Task: estimate the r²SCAN+U+rVV10 result for cesium lead manganese chloride (Cs$_{3}$PbMn$_{2}$Cl$_{9}$) (P$\bar{3}$m1, trigonal).
Answer: ab-plane effective electron mass 0.75 m0 and m$_{e}$*[001] 1.1 m0

Task: estimate the DFT-r2SCAN result for silver gold fluoride (Ag$_{5}$AuF$_{4}$) (Cm, monoclinic).
Answer: electron effective mass at 15° from the c axis 0.27 m0, m$_{e}$* (15° from a*) 0.83 m0 and electron effective mass m$_{e}$* along the b direction 6.9 m0

Q: What does r²SCAN+U give for barium nickel ruthenium oxide (BaNiRuO$_{6}$) (C2, monoclinic)?
A: The a-axis electron effective mass is 1.6 m0, the electron effective mass m$_{e}$* along the b direction is 9.1 m0 and the m$_{e}$* (⊥ ab) is 16 m0.

Task: estimate the r²SCAN+rVV10 result for ErPSe$_{4}$ (P$\bar{1}$, triclinic).
Answer: electron mass 10° off the [110] direction 0.50 m0, electron mass 18° off the [1$\bar{1}$0] direction 0.60 m0 and m$_{e}$* (17° from c*) 2.2 m0